With DFT-HSE06, we obtain for Ga₅Ti₄V(1 1 0) surface (space group #123) (3.9 Å film) a vacuum work function of 3.8 eV. Calculations on a neutral Si vacancy (V_Si) (site 2 of 5) in C₃Ge₅Si₅Sn₃ (space group #6) (32-atom cell) with DFT-r2SCAN yield a mean density of states in a window of roughly ±0.4 eV centred on EF of 0.152 states/eV per atom. With DFT-r2SCAN, we obtain for Co4Cu5AgAl4 (space group P-1) a density of 7.559 g/cm3, a mean NN distance of 2.436 Å, a cell parameter a of 4.603 Å, a cell parameter along the b axis of 5.597 Å, a unit cell dimension c of 7.434 Å and an average distance between Ag and its 12 nearest neighbours of 2.674 Å. With rev-vdW-DF2, we obtain for the (010) surface of Sr2Ag2In (space group C2/c) (12.2 Å film) a vacuum work function of 3.0 eV. Calculations on OSn₂Ti₆(1 1 1) surface (space group #225) (19.1 Å film) with DFT (LDA) (remark: doubtful: it includes the strain energy of another functional's geometry) yield a surface energy γ of 1.9 J/m^2. With DFT-r2SCAN, we obtain for an In dopant on an Al site (In_Al) (site 1 of 3) in Al₆HfMgN₈ (space group #12) (1 in 12) a cell parameter a of 19.41 Å, a cell parameter along the b axis of 2.979 Å, a unit cell dimension c of 5.115 Å, an average distance from the dopant site to its 6 nearest neighbors of 2.180 Å and a change in average atomic volume of 3.375 %. Calculations on As₂PdZr(1 0 1) surface (space group #129) (14.2 Å film) with DFT-PBEsol yield a surface energy γ of 1.3 J/m^2. Calculations on fergusonite yttrium niobate with DSH yield a theoretical widest band gap in the vicinity of the Fermi level of 6.430 eV and a theoretical electronic gap between occupied and empty levels of 6.430 eV. Measurements on it find an optical gap of 4.3 eV (luminescence excitation spectrum). Calculations on As₂Hg(112̄0) surface (space group #164) (7.4 Å film) with DFT-r2SCAN yield a theoretical band-gap energy of 0.8 eV. Calculations on AsIn₃Sb₂(0 1 0) surface (space group #36) (9.3 Å film) with DFT-r2SCAN yield a surface energy γ of 0.3 J/m^2. With ωB97X, we obtain for a neutral As vacancy (V_As) in AsGaS₃Se (space group #1) (36-atom cell) a theoretical electronic gap between occupied and empty levels of 6.147 eV, a total magnetic moment per cell of 1 μ_B and a largest local spin magnetic moment μ_spin of 0.363 μ_B. Calculations on MnO₆Sr₂Zr (space group #225) with r2SCAN+rVV10 (remark: not the ground state) yield a largest local spin magnetic moment μ_spin of 2.584 μ_B.